Calculated properties

With r²SCAN+D4, we obtain for Cd2At2IO9(IO3) (space group P21) a formation energy of -0.66 eV/atom. With r2SCAN, we obtain for Sc₂AsSe (space group R3̄m) a formation energy of -1.76 eV/atom. With r²SCAN+U, we obtain for LiMnF₃ (space group R3c) a formation energy of -3.03 eV/atom. Calculations on Pa2SnH4 (space group I4/mcm) with r2SCAN yield a formation energy of -0.42 eV/atom.